Computed values

compound, case, method, remark, result
F interstitial in amorphous InGaZnO₄, "at a site where it rests at charge -1 as a fluoride ion, with F bonded to Ga at 2.02 Å, In at 2.22 Å, Zn at 2.29 Å, Fermi level at the conduction band minimum, against ½F2", HISS, a learned potential made the glass; not checked against measurements; one site in one model, "defect formation energy, q = -1 -3.28 eV"
atomic O adsorbed on Rh(111) precovered with 5.1 O per nm², 1.57 nm² cell, r2SCAN+rVV10//rev-vdW-DF2, the same calculation in rev-vdW-DF2 missed its lab check on clean surfaces; the slab's lower magnetic state isn't used, reaction energy of formation from gaseous H₂O and gaseous H₂ 0.70 eV
CH₃N(C)CH₂CH₂N(CH)CH₃ on the Al/Ni-terminated (110) surface of NiAl, -, r2SCAN+rVV10//rev-vdW-DF2, the same calculation in rev-vdW-DF2 missed its lab check, "E_form (ref. CH₄(g), NH₃(g), H₂(g)) 7.77 eV"
fluorine substituting for oxygen in amorphous indium zinc oxide with In:Zn = 1:3, "n-type limit (EF at the CBM), ½F₂ and ½O₂ reservoirs, O site with pre-defect bonds Zn–O 1.93, 1.96, 2.19 Å and In–O 2.17 Å", HSE06 (relaxed in HSE06), a learned potential made the glass; not checked against measurements; one site in one model, "defect formation energy, q = +1 -1.22 eV; defect formation energy, q = -1 0.57 eV"